Calculated properties

formula; symmetry; case; functional; remark; net spin on all the As atoms [electrons]; net spin on all the C atoms [electrons]; net spin on all the Ga atoms [electrons]
zinc-blende GaAs; F-43m; C on As's site next to a vacancy of As, charge -1, spin 1/2, about C1 symmetry; PBEsol on HSE06 geometries; this charge is never the stable one; 0.37; 0.00; 0.63